Computed values

crystal	space group	functional	formation energy from the elements [eV atom⁻¹]
Ba7Ca(O2)8	I4/mmm	r2SCAN meta-GGA	-2.06
Ca6HfO8	Fm-3m, No. 225	r2SCAN meta-GGA	-3.35
Ti4WO11	P2_1/m, No. 11	r2SCAN+rVV10	-3.08
Mn3Pd6Bi	C2/m, No. 12	r2SCAN meta-GGA	-0.40
RbLi11TaSb3S16	P-1, No. 2	r2SCAN+rVV10	-1.07
LaBi2O4I	P4/mmm, No. 123	r2SCAN meta-GGA	-2.05
Zr3GaN	Cmcm, No. 63	r2SCAN meta-GGA	-1.19
Ag23PbZnO4(PO4)7	P1	r2SCANh	-1.18
Ba4CuNiTi2O12	Cm, No. 8	r2SCAN meta-GGA	-2.56
La2HfTe4Se	Pnma, No. 62	r2SCAN+rVV10	-1.64
BeAl2GeAs4	I-42m	r2SCAN meta-GGA	-0.41
Ba9Ca3La4Fe8O30	P1, No. 1	r2SCAN+U	-2.77
ZrMo3N6	P63/mcm	DFT (PBEsol)	-0.81
Cs2La4Th2Ge5Se7	P1, No. 1	r2SCAN meta-GGA	-1.49
Mn4InAl5	P4/nmm	r2SCAN meta-GGA	-0.21
NaBa3Ge4	Pmmn, No. 59	r2SCAN meta-GGA	-0.56
Cs3ReO5	P3_121, No. 152	HSE06 hybrid DFT	-1.77
Sc6InGa	P-6m2	r2SCAN meta-GGA	-0.37
Ru5Pd2	R-3m	r2SCAN meta-GGA	0.05
TbNiIn	P-62m	r2SCAN meta-GGA	-0.56
NiGe(OH)6	P2_1, No. 4	r2SCANh	-1.31
Ru2Pt	P-3m1, No. 164	r2SCAN meta-GGA	0.06
Li2TeO4	C2/c	r2SCAN+rVV10	-1.67
Zr3Au2N2	P63/mmc	r2SCAN meta-GGA	-1.23